With rigid-ion Morse (force field), we obtain for Sn2GeSiO8 (No. 10) (+4.5% equibiaxial strain in (001)) a strain energy Es of 47.79 meV atom⁻¹ and a mean in-plane stress (negative in compression) of 15.53 GPa.

Calculations on rhombohedral BaTiO3 (No. 160) ((0001) biaxial strain, ε∥ = +3%, ε⊥ = 0) with rigid-ion Morse (force field) (remark: doubtful) yield a strain energy Es of 27.21 meV atom⁻¹ and a mean in-plane stress (negative in compression) of 10.56 GPa.

With PBE+D3(BJ), we obtain for BiSbSTe2 (No. 8) ((100) biaxial strain, ε∥ = +1.6%, ε⊥ = 0) a strain energy Es of 4.604 meV atom⁻¹ and a mean in-plane stress (negative in compression) of 1.525 GPa.

With r2SCAN, we obtain for Ni4SiGe3 (No. 31) (under uniaxial strain of -1.5% in the [001] direction) (remark: doubtful) a strain energy Es of 1.109 meV atom⁻¹.

Calculations on MgO (Fm-3m) (+1.6% biaxial strain in the (111) plane, other dimensions held) with PET-OMat-S (machine-learned potential) yield a strain energy Es of 5.845 meV atom⁻¹ and a mean in-plane stress (negative in compression) of 5.879 GPa.

With PET-MAD-S 1.6 (machine-learned potential), we obtain for MgCdF4 (No. 65) (+1% equibiaxial strain in (001)) a strain energy Es of 1.110 meV atom⁻¹ and a mean in-plane stress (negative in compression) of 1.364 GPa.

With PET-OMat-S (machine-learned potential), we obtain for Mn3O4 (No. 43) (ε = -2.4% along [001], all other strain components zero) (remark: doubtful) a strain energy Es of 3.766 meV atom⁻¹ and a uniaxial tensile stress (negative in compression) of -4.076 GPa.

With MACE-MPA-0 (machine-learned potential), we obtain for In6PAs2Sb3 (Cm) (+1% biaxial strain in the (100) plane, other dimensions held) a strain energy Es of 1.507 meV atom⁻¹ and a mean in-plane stress (negative in compression) of 0.889 GPa.

With MACE-MPA-0 (machine-learned potential), we obtain for inverse spinel MgGa2O4 (No. 74) (ε = -2.4% along [010], all other strain components zero) a strain energy Es of 5.993 meV atom⁻¹ and a uniaxial tensile stress (negative in compression) of -7.762 GPa.

With MEAM (force field), we obtain for Mn2Co3Ni3 (No. 115) (under uniaxial strain of +1% in the [001] direction) a strain energy Es of 0.500 meV atom⁻¹ and a uniaxial tensile stress (negative in compression) of 1.429 GPa.

With PET-OMAD-S (machine-learned potential), we obtain for TaNbSe8 (No. 89) (+1.6% equibiaxial strain in (001)) a strain energy Es of 4.145 meV atom⁻¹ and a mean in-plane stress (negative in compression) of 1.812 GPa.

Calculations on InGaP2 (P3m1) (+1% uniaxial strain along [0001]) with PBEsol yield a strain energy Es of 0.903 meV atom⁻¹ and a uniaxial tensile stress (negative in compression) of 1.427 GPa.

With GFN1-xTB (tight binding), we obtain for Pb3CdSeTe3 (No. 38) (+3.6% [010]/[100] shear strain) a strain energy Es of 1.563 meV atom⁻¹ and a shear stress of 0.484 GPa.

With PBE, we obtain for an ultrathin sheet of SnPtS4 (strained +1% along both in-plane axes) a strain energy Es of 2.186 meV atom⁻¹ and a mean normal membrane stress (tension positive) of 0.949 N/m.

With MACE-MPA-0+D3(BJ) (machine-learned potential), we obtain for CdCl2 (No. 166) (+1.5% [1-100]/[0001] shear strain) a strain energy Es of 0.076 meV atom⁻¹ and a shear stress of 0.064 GPa.

With PET-OMat-S (machine-learned potential), we obtain for LiPt7 (No. 225) (under uniaxial strain of -0.8% in the [110] direction) a strain energy Es of 0.618 meV atom⁻¹ and a uniaxial tensile stress (negative in compression) of -1.696 GPa.

Calculations on InGa3Te4 (No. 156) ((0001) biaxial strain, ε∥ = +3%, ε⊥ = 0) with PBE+D3(BJ) yield a strain energy Es of 13.12 meV atom⁻¹ and a mean in-plane stress (negative in compression) of 2.170 GPa.

With PBE, we obtain for LiF (No. 225) (under uniaxial strain of +1% in the [001] direction) a strain energy Es of 0.121 meV atom⁻¹ and a uniaxial tensile stress (negative in compression) of 0.822 GPa.

Calculations on Sc2AsPO8 (No. 119) (under uniaxial strain of +1% in the [100] direction) with SevenNet-0+D3(BJ) (machine-learned potential) yield a strain energy Es of 0.723 meV atom⁻¹ and a uniaxial tensile stress (negative in compression) of 2.050 GPa.

With PET-OMat-S (machine-learned potential), we obtain for TaNbCN (Pmm2) (-1.2% biaxial strain in the (010) plane) a strain energy Es of 7.197 meV atom⁻¹ and a mean in-plane stress (negative in compression) of -8.634 GPa.

Calculations on HfPtSi2 (No. 31) (-3.6% equibiaxial strain in (001)) with PBE (remark: doubtful) yield a strain energy Es of 32.55 meV atom⁻¹.

With PBE, we obtain for a sheet of Ge2SSe (+2% biaxial strain in its plane) (remark: doubtful: it relaxed to a cell whose proportions differ from the given one's by over 8%) a strain energy Es of 4.720 meV atom⁻¹ and a mean normal membrane stress (tension positive) of 0.841 N/m.

With PET-OMAD-S (machine-learned potential), we obtain for CuRh2N2Cl2 (No. 160) (+0.75% equibiaxial strain in (11-20)) a strain energy Es of 0.904 meV atom⁻¹ and a mean in-plane stress (negative in compression) of 1.389 GPa.

Calculations on GaAl2As3 (No. 156) (+1.5% equibiaxial strain in (0001)) with revPBE+D3(BJ) yield a strain energy Es of 5.003 meV atom⁻¹ and a mean in-plane stress (negative in compression) of 2.375 GPa.